DFT results

At the r2SCANh, of the electrons alone, at long wavelengths level, orthorhombic ZnTa2O6 [Pbcn] shows a birefringence of 0.095 and a refractive index of 2.105.
According to r2SCANh, of the electrons alone, at long wavelengths, rhombohedral LiNbMoO6 [R3] has a birefringence of 0.492 and a refractive index of 2.014.
At the PBE0, of the electrons alone, at long wavelengths level, RbSc2NbO6 [R-3] shows a birefringence of 0.359 and a refractive index of 1.749.
According to r2SCANh, of the electrons alone, at long wavelengths, Rb4Hf4Ge3O16 [R3m] has a birefringence of 0.020 and a refractive index of 1.575.
According to r2SCAN, of the electrons alone, at long wavelengths, orthorhombic BAsO3 [Pna2_1] has a birefringence of 0.173 and a refractive index of 1.632.
At the r2SCAN, of the electrons alone, at long wavelengths level, orthorhombic Sr2Ti5O12 [Amm2] shows a birefringence of 0.047 and a refractive index of 2.344.
According to PBEsol+U, of the electrons alone, at long wavelengths, Ruddlesden-Popper Ca2MnO4 [I4_1/acd] has a birefringence of 0.173 and a refractive index of 2.468.
According to HSEsol, of the electrons alone, at long wavelengths, orthorhombic In2AlAsP3H3 [Cmc2_1] has a birefringence of 0.064 and a refractive index of 2.642.